ZrRhPdAg (Pmmm, no. 47); RPA@PBEsol (remark: doubtful: it includes the strain energy of another functional's geometry); enthalpy of formation: -0.60 eV per atom